{"formula": "Pb7S2Se3Te2", "sg": "P-1", "case": "Cl_Se center (site 1 of 2), substitution level 1/6", "xc": "DFT (PBEsol)", "substitution energy [eV]": -0.28}
{"formula": "SnPt3SSe7", "sg": "P3m1", "case": "v_Se^0 center (site 4 of 7), 36-atom supercell, referenced to the pure elements", "xc": "r²SCAN+D3(BJ)", "formation energy [eV]": 2.06}
{"formula": "RhPtNiAl3", "sg": "P4mm", "case": "N_i^0 center, cell size N_atoms = 24", "xc": "WC", "density of states within about 0.4 eV of the Fermi level [states/eV per atom]": 0.355}
{"formula": "Lu2TlF7", "sg": "Cmmm", "xc": "DFT (PBEsol)", "volume [Å³ per atom]": 16.2}
{"formula": "YAlSi2", "sg": "P-3m1", "case": "neutral Si vacancy (3-fold site), 32-atom cell", "xc": "DFT (PBEsol)", "remark": "doubtful", "density of states within about 0.4 eV of the Fermi level [states/eV per atom]": 0.263}
{"formula": "BaAu2GeTe4", "sg": "I222", "case": "(010) surface, 11.9 Å film", "xc": "hybrid DFT (HSE06)", "calculated smallest direct gap [eV]": 1.401}
{"formula": "LaY2InO", "sg": "P4/mmm", "case": "B_i^0 center, cell size N_atoms = 30", "xc": "DFT (r2SCAN)", "largest shift of a host atom [Å]": 0.839}
{"formula": "FeZrAs2", "sg": "P4/nmm", "case": "As_Fe^0 center, 32-atom supercell, referenced to the pure elements", "xc": "DFT (r2SCAN)", "formation energy [eV]": 2.76}
{"formula": "In4Se5S3", "sg": "Cm", "xc": "rVV10", "formation energy [eV per atom]": -0.40}
{"formula": "Ag8Ga", "sg": "I4/mmm", "case": "H_i^0 center, 27-atom simulation cell, Ga-rich chemical potentials", "xc": "DFT (LDA)", "remark": "doubtful: it includes the strain energy of another functional's geometry", "formation energy [eV]": 0.21}
{"formula": "La6In2N", "sg": "Fm-3m", "xc": "PET-OMat-S (machine-learned potential)", "lowest optical phonon at the zone centre (negative if imaginary) [cm⁻¹]": 31.90}
{"formula": "FeCoNi3", "sg": "I4mm", "case": "(100) surface, 3.7 Å film", "xc": "hybrid DFT (HSE06)", "calculated band gap [eV]": 0.00}
{"formula": "AgTlO2", "sg": "R-3m", "xc": "AM05", "density of states within about 0.4 eV of the Fermi level [states/eV per atom]": 0.296}
{"formula": "A15 Nb3Rh", "case": "W_Nb center, with 4.17% tungsten", "xc": "DFT (r2SCAN)", "lattice constant a [Å]": 5.141, "mean distance from the doped site to its 14 nearest neighbours [Å]": 2.970, "change in volume per atom [%]": -0.409}
{"formula": "PbVAsO6", "sg": "P312", "case": "neutral vanadium self-interstitial, cell size N_atoms = 27", "xc": "LDA+U", "remark": "doubtful: the run may have ended in a false, metastable or unconverged electronic or spin state", "calculated widest gap near the Fermi level [eV]": 0.760, "calculated gap between filled and empty levels [eV]": 0.000}
{"formula": "HfZrV2S8", "sg": "C2/m", "case": "sheet, N = 2 layers", "xc": "r²SCAN+D3(BJ)", "ionization potential [eV]": 6.26}
{"formula": "RhCo", "sg": "P-3m1", "case": "(10-10) surface, 4.5 Å film", "xc": "DFT (PBEsol)", "calculated band gap [eV]": 0.00}
{"formula": "WRuGe2", "sg": "Fm-3m", "case": "v_Ru^0 center, 32-atom supercell, referenced to the pure elements", "xc": "PET-OMat-S (machine-learned potential)", "formation energy [eV]": 1.22}
{"formula": "TiPtNiZn", "sg": "I-4m2", "xc": "BEEF-vdW", "remark": "doubtful: the average over energy may be far from the value at the Fermi level itself, and can even change the other way", "density of states within about 0.4 eV of the Fermi level [states/eV per atom]": 0.698}
{"formula": "CaCo2SiP", "sg": "I4mm", "xc": "DFT (r2SCAN)", "density of states within about 0.2 eV of the Fermi level [states/eV per atom]": 0.535}
{"formula": "Zr4SnSe5Te5", "sg": "P3m1", "case": "v_Se^0 center (site 1 of 5), 45-atom supercell, referenced to the pure elements", "xc": "r²SCAN+D3(BJ)", "formation energy [eV]": 3.69}
{"formula": "YRu2GeSi", "case": "(100) film, thickness ≈ 8 Å, Ni substituted for the outermost Ru", "xc": "DFT (r2SCAN)", "work function [eV]": 4.17}
{"formula": "V2CGe", "sg": "R3m", "case": "Va_V^0 center (site 1 of 2), cell size N_atoms = 28", "xc": "r²SCAN+rVV10", "density of states within about 0.4 eV of the Fermi level [states/eV per atom]": 0.558}
{"formula": "TiV", "sg": "P4/nmm", "xc": "DFT (PBEsol)", "density of states within about 0.2 eV of the Fermi level [states/eV per atom]": 1.589, "mean Fermi velocity [10⁵ m/s]": 2.952, "shear modulus (Hill average) [GPa]": 35.19, "Young's modulus (Hill average) [GPa]": 97.54, "elastic constant C11 [GPa]": 236.3, "elastic constant C12 [GPa]": 92.27}
{"formula": "Ti6CoCu", "sg": "I4/mmm", "case": "(100) face, 8.4 Å thin film", "xc": "DFT (LDA)", "remark": "doubtful: it includes the strain energy of another functional's geometry", "surface energy [J/m²]": 2.19}
{"formula": "CsLiPbSe2", "sg": "C2/m", "case": "(001) face, 9.8 Å thin film", "xc": "DFT (LDA)", "ionization potential [eV]": 3.79}
{"formula": "In3B2PAs4", "sg": "Imm2", "case": "(100) face, 3.8 Å thin film", "xc": "hybrid DFT (HSE06)", "calculated band gap [eV]": 0.84}
{"formula": "MgPtPdAg", "sg": "Pmmm", "case": "neutral Pd-on-Mg antisite, 32-atom cell, from the pure elements", "xc": "DFT (PBEsol)", "formation energy [eV]": 1.84}
{"formula": "Sc5O2", "sg": "P-1", "case": "Mo_Sc center (site 3 of 3), substitution level 1/20", "xc": "hybrid DFT (HSE06)", "density of states within about 0.4 eV of the Fermi level [states/eV per atom]": 0.561}
{"formula": "K2MnHgCl6", "sg": "P-1", "xc": "DFT (r2SCAN)", "remark": "not the ground state; doubtful", "hole mass (harmonic mean over directions) [m_e]": 0.738}
{"formula": "Sr2OTe", "sg": "P4/nmm", "case": "Bi_Te center, substitution level 1/8", "xc": "HISS", "calculated widest gap near the Fermi level [eV]": 1.327, "calculated gap between filled and empty levels [eV]": 0.937, "net spin moment of the cell [μB]": 1}
{"formula": "beta-SbO2", "sg": "C2/c", "case": "(001) face, 6.5 Å thin film", "xc": "GAM", "surface energy [J/m²]": 0.82}